Simulation summary

| compound | symmetry | case | method | result |
|---|---|---|---|---|
| 2H-CuAlO2 | P63/mmc | Zr substituting for Cu, 1 in 8 | r2SCAN meta-GGA | a 2.846 angstrom; cell parameter along the c axis 11.58 angstrom; average nearest-neighbor distance at the 2-coordinate dopant site 2.046 angstrom; relative variation of the volume per atom 2.631 % |
| SrSc$_{4}$Ni$_{5}$ intermetallic | P4/mmm | (110)-oriented surface, 6.8 Å slab | HSE06 hybrid DFT | vacuum work function 3.12 eV |